DFT results

crystal; space group; system; theory; remark; result
TiPtMo; Cmmm, No. 65; -; SevenNet-l3i5 (machine-learned potential); doubtful: it relaxed to a cell whose proportions differ from the given one's by over 8%; energy of formation -0.46 eV/atom
ordered Sn0.25Ge0.25Si0.5O2; P3, No. 143; -; PET-OMAD-S (machine-learned potential); -; volume 17.9 Å³/atom
CuGe2O5; P-1, No. 2; -; PBEsol; -; volume 10.3 Å³/atom
In2AlCu3Y3; Ama2, No. 40; -; MACE-MPA-0 (machine-learned potential); -; "shear modulus (Hill average) 39.55 GPa; Young's modulus (Hill average) 101.3 GPa; highest zone-centre vibration of the computed cell 225.2 cm⁻¹; energy relative to the Amm2 order with 67% unlike pairs 4.345 meV/atom; Poisson's ratio (Hill average) 0.281; longitudinal speed of sound in a polycrystal 4.516 km/s"
FeCs2BrF6; I4/mmm, No. 139; FM spin arrangement; HSE06; -; largest spin moment on one atom 4.317 μB
Ta7Ni; Im-3m; -; HSE06; without LO-TO splitting; top optical phonon 194 cm-1
TaRuCa2O6; C2/m, No. 12; -; PBEsol; -; "density of states within about 0.2 eV of the Fermi level 0.413 states/eV per atom; spin polarisation near the Fermi level -93.51 %; largest spin moment on one atom 0.750 μB"
PdPtNi4Mn2; Pmmm, No. 47; (001)-plane biaxial strain: +1.5%; HISS; -; net moment 1.63 μB/atom